isolated Co adatom on 2 ML of pseudomorphic Ta on Mo(110) by r2SCAN+rVV10 (remark: not checked against measurements; functionals disagree on its spin; the added element's arrangement is assumed) → E<sub>a</sub> for hopping along the fast-diffusion direction 0.409 eV
cleavage of the Ge-Ge linkage in the Ge cluster model GeH(GeH<sub>3</sub>)(OH)-GeH<sub>3</sub> by aqueous HF together with H<sub>3</sub>O⁺, 3 further explicit waters, etchant at 1 mol/L, its parts already together, an alternative to the lowest path found, direct path with no adduct by ωB97M-V/SMD//B3LYP-D4 (remark: this method missed its lab check; the vibrations don't confirm a saddle; ωB97M-V's barriers for Ge and SiGe are far above those from measured etch rates) → Gibbs free energy barrier at 25 °C (largest rise from the reactants or any preceding minimum) 151.0 kJ mol⁻¹
free-standing (111) slab of monoclinic (P21/c) HfO<sub>2</sub> with 6 cation layers, bare, doped with 2 Y for Hf and 1 O vacancy per 49 Å² cell, dopants in the middle layers by r2SCAN+rVV10 (remark: not checked against measurements; the k-mesh can miss a band edge) → depth of the valence band maximum below the higher of the two surface vacuum levels 7.17 eV, depth of the valence band maximum below the lower of the two surface vacuum levels 6.93 eV, electron affinity of the surface with the higher vacuum level 3.17 eV, E<sub>EA</sub> on the low-vacuum-level side of the slab 2.93 eV, calculated band gap (counting any surface states) 4.0 eV
amorphous indium gallium zinc oxide with an atomic ratio of In:Ga:Zn = 1:4:1, Ga atom (bonded to 4 O; 3.28 Å from the defect) at interstitial H (charge -1; as H on metal; nearest metals Ga at 1.6 Å, Zn at 1.8 Å, Ga at 2.8 Å, Ga at 2.9 Å and Ga at 3.0 Å) by HSE06 on r2SCAN geometries (remark: such values missed their lab check; a learned potential made the glass; usually not the lowest form at this charge) → C_Q (e²qQ/h) of ⁷¹Ga 19.6 MHz
orthorhombic (Pca2_1) HfO<sub>2</sub>(111) ferroelectric capacitor with Ru(0001) electrodes at zero bias, 6 cation planes thick, hcp Ru strained to fit the film, abrupt single-domain model, polarization counted from cubic fluorite, with 1 O removed for each outermost cation at its top interface, polarized away from the top interface by RPBE on r2SCAN+rVV10 geometries (remark: not checked against measurements) → out-of-plane internal field E<sub>int</sub> in the film (positive if parallel to the polarization) 2.7 MV/cm
elementary step IrH(PF<sub>3</sub>)<sub>4</sub>* → Ir(PF<sub>3</sub>)<sub>4</sub>* + H* on N-covered Ir(111) with 3.7 preadsorbed N atoms per nm², 1.61 nm² cell by harmonic transition-state theory on optB88-vdW//rev-vdW-DF2 (remark: the same calculation in rev-vdW-DF2 missed its lab check on clean surfaces' barriers; an adsorbed state may be short-lived; the barrier may be too low, as DFT didn't follow the whole path) → log10(k<sub>f</sub>/s⁻¹) at 200 °C 7.1, log10(k<sub>f</sub>/s⁻¹) at 300 °C 8.0, log10(k<sub>f</sub>/s⁻¹) at 400 °C 8.6, log10 k<sub>b</sub> (s⁻¹ per site, unit coverages) at 300 °C 5.0
interstitial Nb in amorphous Si<sub>3</sub>N<sub>4</sub>, charge 0, mean over cells by r²SCAN (remark: a learned potential made the glass; an electronic state is unsure) → Bader charge of Nb at the transition state of migration 1.51 e, M<sub>tot</sub> at the migration TS 1 μB, Nb nearest-neighbor distance at the top of the migration barrier 2.02 Å, transition-state strain energy of the glass matrix for migration 7.55 eV
β-ZrF<sub>4</sub>(-111) surface, ligand transfer F* + TiCl4 → Cl* + TiFCl3, which hands Cl to a top Zr atom (originally bonded to 6 F), 1.80 nm² cell by r2SCAN+rVV10 → bond length of the newly formed Cl–Zr bond in the product state 2.33 Å
3C-SiC (F-43m), V on C's site, charge +3, V relaxed off the site, like an interstitial beside a vacancy by PBEsol (partly with r2SCAN force constants) + T-matrix (remark: not checked against measurements; the defect's scattering is probably a little low; a charged defect's resonance can depend on the cell's size) → lowest phonon scattering resonance frequency (sharp or broad) from phase-shift analysis 4.0 THz
anatase TiO<sub>2</sub>(001) hydroxylated to 4.7 terminal OH groups/nm², C atom (in C2H4O; bonded to 3 H and C) of reacted MeCHO (turned into C2H5O2 (with OH from the slab, on Ti)), coverage 0.78 per nm² by r2SCAN ΔSCF on r2SCAN+rVV10 geometries (remark: the real surface's full reconstruction is left out; other products may be lower) → C 1s binding energy (referenced to the vacuum level of the adsorbate-free surface, calibrated to one measured line) 290.13 eV
amorphous indium gallium zinc oxide with an atomic ratio of In:Ga:Zn = 1:1:2, Ga atom (bonded to 4 O; 3.70 Å from the defect) at an O vacancy holding two H (charge 0; as two H on metals; the missing O was bonded to 2 In and 2 Zn; nearest metals Zn at 1.8 Å, In at 2.2 Å, In at 2.4 Å, Zn at 2.6 Å and Ga at 3.3 Å) by LAK on r2SCAN geometries (remark: such values missed their lab check; a learned potential made the glass) → C_Q (e²qQ/h) of ⁷¹Ga -22.6 MHz
the gas-phase oxidative addition RhCl3 + HF → RhHCl3F by ωB97X-D3(BJ) (remark: a ground state's spin is unsure; a species has a lower, rearranged form) → entropy change of the reaction at 298 K and 1 bar -123.4 J/(mol K), ΔZPE of reaction 2.8 kJ mol⁻¹
zinc-blende GaP (F-43m), Te on P's site next to a vacancy of P, charge +2, atom: Te with 4 Ga at 2.63 to 2.82 Å, part of the defect by PBEsol ΔSCF on r2SCAN geometries (remark: such values missed their lab check, which had only other elements; one k-point can split like atoms by about 0.3 eV) → Te 3d core-level shift with respect to Te_P in the +1 charge state 0.12 eV
an interstitial N2 molecule in amorphous In-Ga-Zn oxide (In:Ga:Zn = 3:2:1), mean over sites beside voids by r2SCAN + transition-state theory (remark: a learned potential made the glass; not checked against measurements; a lower hop is often missed; one hop doesn't show how mobile it is) → log10 of the per-second rate of N<sub>2</sub> relocation over the lowest barrier, 0 charge state, 100 °C -8.9, log10 of the per-second rate of N<sub>2</sub> relocation over the lowest barrier, 0 charge state, 250 °C -2.9, log10 of the per-second rate of N<sub>2</sub> relocation over the lowest barrier, 0 charge state, 400 °C 0.4
bixbyite yttrium sesquioxide, Co dopant on an Y site (CoY), in its lowest form at each charge by DD-r2SCAN (remark: the supercell may bias an open shell's anisotropy; not checked against measurements) → lowest principal elastic dipole moment at charge 0 (positive sign: defect expands the lattice) -15.3 eV, intermediate principal elastic dipole component, charge 0 (sign convention: positive = expansive) -12.3 eV, largest principal value of the elastic dipole tensor in charge state 0 (positive for lattice expansion) -10.2 eV
La substituting for Hf paired with an O vacancy at the 180° domain wall on (100) in polar orthorhombic (Pca2₁) HfO<sub>2</sub>, with the tetragonal pattern reversed and the polar layers in register, charge +1, defect at (0, 0, 0) and (-0.25, -0.25, 0.25) of the non-polar parent's cell, 3-fold O site, one defect per 51 Å² of wall by PBEsol on r2SCAN+rVV10 geometries (remark: not checked against measurements; the wall slides freely from some places; the wall is held partway through a step, so it depends on the defects' spacing; uncorrected for its images' field, which can attract the wall) → domain-wall binding energy of the defect (positive = bound) 1.018 eV
amorphous In-Zn oxide (In:Zn = 1:1), In atom (bonded to 5 O; 3.39 Å from the defect) at an O vacancy with one H 3.6 Å away (charge -1; as H on metal; the missing O was bonded to 1 In and 3 Zn; the metals nearest to the vacant site are In at 2.0 Å, Zn at 2.1 Å, In at 2.4 Å, In at 2.6 Å and Zn at 3.1 Å) by LAK on r2SCAN geometries (remark: such values missed their lab check, which had only other elements; a learned potential made the glass; it may ionize in a larger cell; metals trap two of the electrons, and in HSE06 such forms are almost never as stable as charge +1) → ¹¹⁵In NMR quadrupolar coupling parameter C_Q 242 MHz
subsurface interstitial N under the Si-terminated hexagonal MoSi2(10-11) surface, the most weakly bound atom of an adsorbed layer of 9.8 N atoms/nm² (7 per cell), with the others left on the surface, most stable site 2.15 to 4.3 Å deep by rev-vdW-DF2 (remark: the layer reconstructs the surface, and other reconstructions may be lower; a whole plane shifted sideways, so it may depend on the slab's size) → lowest of the three vibrational frequencies of N (host atoms fixed) 388 cm^-1, second lowest of the three N normal-mode frequencies in a rigid host 500 cm^-1, wavenumber ν̃ of the highest of three localised nitrogen vibrations in a static lattice 716 cm^-1
BAs (F-43m) with Si replacing 1.56% of the As atoms (5.7×10²⁰ cm⁻³), periodic array of neutral dopants, at the undoped r2SCAN lattice, no spin-orbit coupling by r²SCAN (remark: not checked against measurements) → shift of the valence band maximum on doping, referenced to the host atomic cores 0.072 eV, Bloch character retained by the valence band edge 98 %, percentage contribution of silicon to the valence band maximum (VBM) 1.7 %, CBM shift upon doping, with host-core alignment 0.034 eV, remaining spectral weight at the bottom of the conduction band 100 %, atom-projected weight of Si at the conduction band edge E<sub>C</sub> 0.4 %
orthorhombic (Pca2_1) Hf<sub>0.5</sub>Zr<sub>0.5</sub>O<sub>2</sub>(001) ferroelectric capacitor with Mo(110) electrodes at zero bias, 8 cation planes thick, ordered alloy, bcc Mo strained to fit the film, abrupt single-domain model, polarization counted from cubic fluorite, with Al in place of the metal of the electrode's first plane at its top interface by RPBE on r2SCAN+rVV10 geometries (remark: not checked against measurements; an electrode reconstructed) → average electron barrier of the two contacts, poled up minus poled down -0.34 eV, E<sub>up</sub> − E<sub>down</sub> per unit area 0.41 J/m²
hydroxylated rutile SnO2(110), with 4.7 terminal OH and 4.7 bridging OH per nm², C atom (in C2H5Zn; bonded to 2 H, C and Zn) of the adsorbed product of the step O-H* + ZnEt2 → O-ZnEt* + C2H6, coverage 0.78 per nm² by r2SCAN+rVV10 (remark: the product may have lower forms) → d(C–H) 1.09 Å, d_C-C 1.53 Å, d(C–Zn) 1.94 Å, vertical distance above the highest heavy atom of the adsorbate-free surface 2.5 Å
germanium, defect pair of a substitutional S impurity and a substitutional Bi impurity (SGe–BiGe), net spin 1 μB at charge 0 and 0 μB at charge -1 by HSE (remark: it has rearranged away from the named sites; one charge is never the lowest (negative U)) → mass-weighted atomic displacement between the relaxed 0 and -1 charge states 5.29 amu^½ Å, largest shift in atomic position between the relaxed 0 and -1 charge states 0.38 Å
dimerized silicon (100)-(2×1) with one Si–H bond per dimer atom, reaction Si-H* + SiH2(NMe2)2 → Si-SiH2(NMe2)* + HNMe2 (ligand exchange on a hydrogen-ended surface), 1.18 nm² cell by RPBE//r2SCAN+rVV10 (remark: not checked against measurements; a higher saddle may lie on the way; includes a rearrangement after desorption) → effective barrier with desorption included (largest climb from any state to a later one along the reaction path) 1.30 eV
transition state of the gas-phase ligand exchange Pt(acac)2 + SiCl4 → Pt(acac)Cl + SiCl3OC(CH3)(CHC(CH3)(O)), singlet path, step 1 of 2; acac: acetylacetonate by ωB97X-D3(BJ) → imaginary frequency magnitude 148 cm^-1, overall charge on the first reactant's atoms by Hirshfeld (stockholder) partitioning 0.28 e